Simulation summary

Task: estimate the HISS+SOC result for K2ZnPbO4 (No. 10) (on the lattice of K2CdPbO4).
Answer: lowest optical phonon frequency at Γ (imaginary shown as negative) 34.76 cm⁻¹

Task: estimate the DFT-PBEsol result for NaAlSe2 (No. 15) (+1.6% biaxial strain in the (001) plane).
Answer: lowest optical phonon frequency at Γ (imaginary shown as negative) 64.20 cm⁻¹

Q: What does DFT-HSE06 give for Ti4MoWAl6 (C2/m)?
A: The lowest optical phonon frequency at Γ (imaginary shown as negative) is 120.5 cm⁻¹.

Q: What does optB88-vdW give for CaAuAs (P-6m2) (+3% uniaxial strain along [1-100])?
A: The DOS near EF (about ±0.2 eV) is 0.270 states/eV per atom, the mean Fermi speed is 3.994 10⁵ m/s, the energy difference ΔE with respect to the unstrained lattice is 4.217 meV/atom and the stress along the uniaxial loading direction (positive for tension) is 1.881 GPa.